Computed values

Rb2BaAs2O6 (space group C2/m) by r2SCAN meta-GGA → computed energy gap 4.28 eV
Bi2CuTiO6 (space group P21/c, No. 14) by r2SCAN meta-GGA → computed minimum direct energy gap 1.34 eV, computed E_g^SOC 1.26 eV